First-principles data

compound	space group	system	method	remark	result
ordered InTe0.125S0.375Se0.5	No. 156	-	r2SCAN+D3(BJ)	-	orientationally averaged effective hole mass (harmonic average) 0.333 m_0
Ba2LaO6Sb	No. 12	-	DFT (PBEsol)	-	unit-cell parameter a 10.52 Å; lattice constant b 6.072 Å; c 6.136 Å; mass density 6.548 g cm⁻³; average nearest-neighbor distance ⟨dNN⟩ 2.189 Å; lattice angle β of the conventional cell 125.2 °
ordered HgS0.2Te0.8	No. 160	-	DFT (PBEsol)	-	DOS within ~0.2 eV of EF 0.059 states/eV per atom
Ge3Si2Sn	No. 8	Cm-ordered	rSCAN	-	computed bandgap energy 0.40 eV
ordered Ge0.9Si0.1	No. 44	-	PBE+rVV10L	doubtful: it includes the strain energy of another functional's geometry	E_f 0.02 eV/atom
HfNa2O4Zn	No. 12	under +1.2% shear between [010] and [100]	DFT (PBEsol)	without LO-TO splitting	highest optical phonon frequency at Γ 603 cm^-1
In3Ta2	No. 83	-	DFT (PBEsol)	-	c33 175.4 GPa; c44 63.14 GPa
ordered Ge2PBr0.5Cl0.5	-	2D sheet	DFT (PBEsol)	doubtful	VBM depth below vacuum 5.39 eV
Ag2CuSn	No. 156	-	MACE-MPA-0 (machine-learned potential)	-	mean atomic volume 18.8 A^3/atom
HgZnS2	P3m1	at 2 GPa	MACE-MPA-0 (machine-learned potential)	without LO-TO splitting	highest optical phonon frequency at Γ 317 cm^-1
AlC2Hf	No. 166	-	MACE-MPA-0 (machine-learned potential)	-	mean atomic volume 11.4 A^3/atom
Cs2LuAgI6	Fm-3m	-	HSE06@PBE	-	computed bandgap energy 3.18 eV
TiSiO4	F-43m	-	MACE-MPA-0 (machine-learned potential)	-	longitudinal wave velocity of the polycrystalline aggregate 8.712 km s⁻¹; transverse wave speed cT in a polycrystalline solid 3.796 km s⁻¹; Debye temperature (elastic) 463.5 K
BGaN3Sc	No. 156	-	DFT (r2SCAN)	-	mean atomic volume 10.6 A^3/atom
Co9Ta2W	No. 164	-	PW91	-	DOS within ~0.4 eV of EF 0.994 states/eV per atom
ordered PdIn0.5Al1.5	No. 42	-	DFT (PBE)	doubtful: it includes the strain energy of another functional's geometry	E_f -0.42 eV/atom